Calculated properties

NiSiGe [Pmn21] by PBEsol+DMFT => calculated Eg 0.00 eV
Ca4Al3GaAs4O4 [P1] by HSE => calculated Eg 2.74 eV